Simulation summary

GGA-PBEsol run on Mg₃ZnSe₂Te₂ (space group R3m) (remark: doubtful) finished: mean electronic relative permittivity = 6.020, long-wavelength refractive index (mean over directions) = 2.454
PET-OMAD-S (machine-learned potential) run on Si4Ge3Sn (space group Cm), -2% biaxial strain in the (001) plane finished: energy relative to the unstrained cell = 7.209 meV/atom, mean in-plane stress, positive in tension = -2.487 GPa
r2SCAN+D3(BJ) run on TlGa₃O₄Cl₄ (space group Fmm2) finished: density = 4.980 g/cm³, mean distance to the nearest neighbour = 2.108 Å, lattice constant a = 6.787 Å, lattice constant b = 7.572 Å, lattice constant c = 16.07 Å, mean distance from Tl to its 6 nearest neighbours = 2.354 Å
GGA-PBEsol run on Sc₂AlHg (space group Fm3̄m) (remark: without LO-TO splitting) finished: top optical phonon = 259 cm-1
rMGGAC run on Mg₅STe₄ (space group I4̄m2) finished: mean electron mass = 0.45 m_e
MS2 run on KNaO (space group Cmce) (remark: doubtful: it includes the strain energy of another functional's geometry) finished: energy of formation = -1.09 eV/atom
GFN1-xTB (tight binding) run on NaAg4Br5 (space group I4/mmm) (remark: doubtful) finished: hole mass (harmonic mean over directions) = 1.557 m_e
r2SCAN+D3(BJ) run on TiTeSe₄ (space group C2/m) (remark: without LO-TO splitting) finished: top optical phonon = 267 cm-1
GGA-PBEsol run on Au₅Sn (space group C2) finished: electron-phonon coupling constant λ = 0.438, electrons' mean free path at 300 K = 9.901 nm
r²SCAN run on Nb₃Ge₂Sn (space group P3m1) (remark: without LO-TO splitting) finished: top optical phonon = 256 cm-1
BEEF-vdW run on MgBeCd₄Se₂Te₄ (space group C2), under uniaxial strain of +1% in the [010] direction finished: volume = 31.7 Å³/atom
r²SCAN run on NaBiHf₂O₆ (space group Imm2) finished: energy of formation = -2.85 eV/atom
GGA-PBEsol run on Mg₄S₂SeTe (space group C2/m) finished: energy of formation = -1.22 eV/atom
GGA-PBEsol run on KLiMgSe2 (space group I-4m2) finished: bulk modulus = 24 GPa
MACE-MPA-0 (machine-learned potential) run on Nb₂MoNi (space group P4/mmm) finished: energy of formation = -0.10 eV/atom
evGW@r2SCAN run on LiLaSe2 (space group P-3m1) finished: calculated band gap = 3.28 eV
GGA-PBEsol run on ScZn₂GaAl (space group Imm2), with the lattice vectors of LaZn₂GaAl (remark: without LO-TO splitting) finished: top optical phonon = 251 cm-1
r²SCAN run on Ni₂AuGa (space group P4/mmm), +2.4% (001) biaxial strain finished: strain normal to the (001) plane = -3.198 %
WC run on ZnV2O4 (space group Fd-3m) (remark: not the ground state) finished: density of states within about 0.4 eV of the Fermi level = 0.643 states/eV per atom, spin polarisation near the Fermi level = 78.23 %, largest spin moment on one atom = 1.445 μB; vs experimental value: ordered moment = 0.8 μB (for V)
r2SCAN+D3(BJ) run on ScSeF (space group C2/m), +0.75% (001) biaxial strain finished: energy relative to the unstrained cell = 0.803 meV/atom, mean in-plane stress, positive in tension = 0.968 GPa
HSEsol run on HfZr₂Se₃Te₃ (space group P3m1) finished: calculated band gap = 0.00 eV
MACE-MPA-0+D3(BJ) (machine-learned potential) run on Hf2TiS6 (space group P-3m1), -2% biaxial strain in the (0001) plane finished: volume = 20.1 Å³/atom
GGA-PBEsol run on Ni₆Ge₂Si (space group P6̄2m), -2% (0001) biaxial strain finished: lattice constant a = 6.242 Å, lattice constant c = 3.033 Å, density = 8.525 g/cm³, mean distance to the nearest neighbour = 2.307 Å, shortest distance from Ni to its first shell of neighbours = 2.248 Å, longest distance from Ni to its first shell of neighbours = 3.033 Å
GGA-PBEsol run on Mn₄GaAl (space group Cmmm), -3.6% biaxial strain in (001), no Poisson relaxation (remark: without LO-TO splitting) finished: top optical phonon = 429 cm-1